Calculated properties

PBEsol+D3(BJ)+U run on CdZnSSe [P3m1], -1.5% biaxial strain in the (0001) plane finished: volume = 21.8 Å^3/atom